Compound	Space group	Functional	Mean atomic volume [A^3/atom]
Zr₄Cr₃C₂N₅	R3m	SevenNet-0 (machine-learned potential)	10.8